Within transition-state theory on optB88-vdW//r²SCAN+rVV10, the reaction O-H* + Y(MeCp)3 → O-Y(MeCp)2* + MeCpH (Y(MeCp)3 = tris(methylcyclopentadienyl)yttrium) at a full inhibitor layer of aniline (bound by aniline + OH* → C6H6N* + H2O; 4.2 per nm²) on non-crystalline HfO2 with 6.7 surface OH groups per square nanometer (in-plane cell area 1.19 nm², pressure of the gas 10 Pa) (remark: not checked against measurements; a surface atom is drawn up, over an unknown barrier; from a constrained structure, not a true saddle; one patch of a glass that a learned potential made; the final products' energy is unknown; with estimated vibrations) is found to have a common logarithm of the net per-site reaction rate in s⁻¹ at 150 °C, competition from other reactions ignored of -27.6, a common logarithm of the net per-site reaction rate in s⁻¹ at 250 °C, competition from other reactions ignored of -23.0 and a common logarithm of the net per-site reaction rate in s⁻¹ at 350 °C, competition from other reactions ignored of -19.8.
The reaction TiI4 → TiI3* + I* at a full inhibitor layer of aniline (bound by aniline → C6H6N* + ½ H2; 4.5 per nm²), less one molecule per cell, on clean (100) surface of TiN (in-plane cell area 1.78 nm², pressure of the gas 10 Pa) was studied in transition-state theory on rev-vdW-DF2//r²SCAN+rVV10 (remark: not checked against measurements; from a constrained structure, not a true saddle; its electronic state is in doubt; the product can fall back, so it assumes a further step that takes 1 s; the top may be a constrained point on the way into the layer; with estimated vibrations), where its common logarithm of the net per-site reaction rate in s⁻¹ at 250 °C, competition from other reactions ignored equals -7.3, its common logarithm of the net per-site reaction rate in s⁻¹ at 400 °C, competition from other reactions ignored equals -8.7 and its common logarithm of the net per-site reaction rate in s⁻¹ at 550 °C, competition from other reactions ignored equals -9.6.
Within transition-state theory on r²SCAN+rVV10, the reaction O-[C3H9Si]* + GaMe3 → O-GaMe2* + [C3H9Si]Me (GaMe3 = trimethylgallium) at a full inhibitor layer of (dimethylamino)trimethylsilane (bound by SiMe3(NMe2) + H* → SiC3H9* + C2H7N; 2.8 per nm²) on non-crystalline SiO2 with 4.1 surface OH groups per square nanometer (in-plane cell area 1.45 nm², pressure of the gas 10 Pa) (remark: not checked against measurements; one patch of a glass that a learned potential made; the slab has a lower form; with estimated vibrations) is found to have a common logarithm of the net per-site reaction rate in s⁻¹ at 150 °C, competition from other reactions ignored of -22.5, a common logarithm of the net per-site reaction rate in s⁻¹ at 250 °C, competition from other reactions ignored of -18.8 and a common logarithm of the net per-site reaction rate in s⁻¹ at 350 °C, competition from other reactions ignored of -16.2.